DFT results

| Compound | Symmetry | Case | Theory | Remark | Principal ¹⁴N hyperfine value (smallest in size) [MHz] | Principal ¹⁴N hyperfine value (middle in size) [MHz] | Principal ¹⁴N hyperfine value (largest in size) [MHz] | Core-polarization part of the isotropic ¹⁴N hyperfine coupling [MHz] |
|---|---|---|---|---|---|---|---|---|
| α-gallium(III) nitride | - | As–Sc complex (As_N–Sc_Ga), charge +2, spin 1, about Cs symmetry, nucleus: N with 4 Ga at 1.91 to 1.97 Å, 3.23 Å from the atom with the most spin, mean of 4 alike | HSE06 hybrid DFT | - | 0.85 | 1.03 | 8.90 | -2.74 |
| wurtzite AlN | P63mc | Zn on Al's site next to Zr on Al's site, charge +1, spin 1/2, about Cs symmetry, nucleus: N with 3 Al at 1.90 Å and 1 Zn at 2.18 Å, with the most spin | HSE06 hybrid DFT | - | -12.5 | -12.5 | 75.2 | -29.1 |
| zinc-blende gallium(III) arsenide | - | Ga–N complex (Ga_As–N_As), charge 0, spin 1, about Cs symmetry, nucleus: N with 4 Ga at 2.04 to 2.06 Å, part of the defect, 3.96 Å from the atom with the most spin | HSE06 hybrid DFT | the ground state is unsure | -0.61 | -0.79 | -1.03 | 0.06 |
| monoclinic zirconium oxide | - | N–Sc complex (N_O–Sc_Zr), charge -1, spin 1/2, on the O site with 4 Zr at a mean 2.21 Å, about C1 symmetry, nucleus: N with 3 Zr at 2.15 to 2.21 Å and 1 Sc at 2.56 Å, part of the defect and with the most spin | HSE06 hybrid DFT | this charge is never the stable one | -19.8 | -20.3 | 86.7 | -36.4 |
| h-boron nitride | - | Si–vacancy complex (Si_B–V_B), at the measured lattice, charge -1, spin 1/2, about C1 symmetry, nucleus: N with 3 B at 1.43 to 1.47 Å, 2.43 Å from the atom with the most spin | HSE06 hybrid DFT | - | 8.88 | 8.92 | 14.2 | -1.49 |
| zirconium orthosilicate | I4₁/amd, No. 141 | N–P complex (N_O–P_Si), charge -1, spin 1/2, about C1 symmetry, nucleus: N with 1 P at 1.56 Å and 2 Zr at 2.11 to 2.21 Å, part of the defect, 4.37 Å from the atom with the most spin | HSE06 hybrid DFT | this charge is never the stable one | 0.49 | 0.53 | 0.73 | 0.02 |